According to PBEsol, Ca2LaNbO6 (space group I4/m) has an effective mass of electrons of 0.92 m₀.
At the PBEsol+D3(BJ)-ATM level, CsRbTe (space group P4/nmm) (-1.5% biaxial strain in the (001) plane) shows an energy difference ΔE with respect to the unstrained lattice of 1.443 meV/atom and an average in-plane stress (tensile positive) of -0.309 GPa.
At the AM05 level, C1 Ge2 Si2 Zr1 (space group Imm2, orthorhombic) (+3% equibiaxial strain in (100), other strain components zero) shows a DOS near EF (about ±0.2 eV) of 0.316 states/eV per atom.
At the optB88-vdW level, B2 CoGa (space group Pm-3m) (+4.5% shear strain between [001] and [110]) shows a softest optical mode frequency at q = 0 (negative if unstable) of 198.3 cm-1.
At the optB88-vdW level, Zr5Te (space group Cmmm) (at 8 GPa) shows a mean atomic volume of 20.9 Å³/atom.
At the PET-OMat-S+D3(BJ) (machine-learned potential) level, I6 Sn1 Sr2 (space group C2/m, monoclinic) (-1.5% biaxial strain parallel to (001)) shows a softest optical mode frequency at q = 0 (negative if unstable) of 20.96 cm-1.
According to PBEsol, K6OSI2 (space group Fm-3m) has an effective mass of electrons of 0.32 m₀.
According to PBEsol, C1 Si1 Ta2 (space group R-3m, rhombohedral) has a DOS near EF (about ±0.2 eV) of 0.646 states/eV per atom, an average Fermi velocity of 5.188 10⁵ m/s, a direction-averaged Drude plasma frequency of 6.495 eV, an ab-plane unscreened plasma frequency of 6.720 eV, an intraband plasma energy for polarisation parallel to the c axis of 6.019 eV and a product of resistivity and electron mean free path, averaged over directions of 7.297 10⁻¹⁶ Ω m².
According to PBEsol, Ba1 S2 Sc2 Se2 (space group Cccm, orthorhombic) has a softest optical mode frequency at q = 0 (negative if unstable) of -37.03 cm-1, a mean electronic dielectric constant ε∞ of 5.700 and an isotropically averaged refractive index n(λ → ∞) of 2.387.
According to HSE06, Ag1 Pd1 Y2 (space group P4/mmm, tetragonal) has a softest optical mode frequency at q = 0 (negative if unstable) of 81.16 cm-1.
According to MS-PBEl, Pt2 Sc1 Zn1 (space group P4/mmm, tetragonal) has a mean atomic volume of 15.8 Å³/atom.
At the r2SCAN+SOC level, Al8 As3 P4 Sb1 (space group P3m1, trigonal) (-2.25% axial strain along [11-20] at fixed cross-section) shows an energy difference ΔE with respect to the unstrained lattice of 5.302 meV/atom and a uniaxial stress (tension positive) of -3.426 GPa.